Simulation summary

freestanding ZrO2 membrane with (-111) faces and 6 cation layers, derived from the monoclinic P21/c polymorph, Zr-site Zn doping in the second metal layer, 1 Zn and 1 vacant O site per 44 Å² of film, uncapped
functional: r2SCAN+rVV10
remark: not checked against measurements
dissolution energy of wurtzite ZnO in the host, releasing monoclinic ZrO2: 1.625 eV per Zn
doping-induced change in the vacuum level difference (dopant-side surface minus opposite surface): -0.02 eV

a free-standing (-111) film of 6 cation layers cut from monoclinic (P21/c) Hf0.5Zr0.5O2, Hf and Zr in alternate planes, bare, doped with 1 Zn for Hf and 1 O vacancy per 44 Å² cell, dopants in the second cation layer
functional: r2SCAN+rVV10
remark: not checked against measurements
dissolution energy of wurtzite ZnO in the host, releasing monoclinic HfO2: 1.724 eV per Zn
doping-induced change in the vacuum level difference (dopant-side surface minus opposite surface): -0.06 eV